Calculated properties

When Pb2Cd2SnSe5 in No. 160 is calculated with DFT-r2SCAN (remark: doubtful: it includes the strain energy of another functional's geometry), the E_form is -0.60 eV/atom. When InGa5AsSb5 in No. 156 is calculated with DFT-r2SCAN, the E_form is -0.26 eV/atom. We ran DFT-PBEsol on Ga4Bi2SeS in I-4m2 and found that its E_form is -0.17 eV/atom. When Pb2CdSnTe4 in No. 66 is calculated with AM05 (remark: doubtful: it includes the strain energy of another functional's geometry), the E_form is -0.33 eV/atom.